With PBEsol ΔSCF on r2SCAN+rVV10 geometries, we obtain for a surface Zn atom (bonded to 2 O, and to 2 F of the adsorbate; level with the adsorbate-free surface's top heavy atom) beside the adsorbed product of the step WF5* → WF4* + F* (earlier: WF6 dissociates at its bond to F) on unfunctionalized (10-10) face of ZnO in the wurtzite structure (coverage 0.75 × 10¹⁴ cm⁻²) (remark: its lab check passed, but had no case like this; the product may have lower forms) a ΔBE(Zn 2p3/2) vs. the substrate peak of 0.80 eV.